First-principles data

compound  symmetry  system  theory  remark  average electron effective mass [mₑ]
Li5PS4Cl2  Amm2  +1.5% uniaxial strain along [010]  TPSS  -  1.24
cubic perovskite calcium hafnate  -  -  DFT-PBEsol  -  0.47
BaPbSn2O6  #25  -  DFT-PBEsol  -  0.24
ordered Sn0.5Ge0.5S0.25Se0.75  #6  [010], [001] shear strain component = +1.8%  rev-vdW-DF2  doubtful  0.22
magnesium selenide  #186  with the lattice vectors of MgS  DFT-r2SCAN  doubtful  0.40
ordered Mg0.5Cd0.5SnO3  #8  uniaxial [100] strain of -1%  DFT-PBE  -  0.23
ordered Ge0.75Si0.25O2  #65  ε_biax = +1.5% in the (100) plane, all other strains zero  DFT-r2SCAN  -  0.28
ordered SnS1.5Se0.5  #46  +1% biaxial strain parallel to (001)  DFT-PBEsol  -  0.38
ordered Ge0.5Si0.5O2  #3  -  mBJ  -  0.64
LaAgOSe  #156  -  DFT-r2SCAN  doubtful: the gap is so narrow that the bands may be inverted  0.17
Pb3Zr2TiO9  #38  ε_biax = -4.5% in the (100) plane, all other strains zero  DFT-PBE  -  0.30
MgCd4ZnTe6  #8  -  GLLB-SC  -  0.11
Ba3AlPO7  #186  -  TPSS  -  0.52
Mg2ZnO3  #164  uniaxial [0001] strain of +1%  DFT (LDA)  -  0.30
In2PI  #187  under 2 GPa pressure  rev-vdW-DF2  doubtful: the gap is so narrow that the bands may be inverted  1.46
Al3B5N8  Pmm2  at 2 GPa  GLLB-SC  -  0.57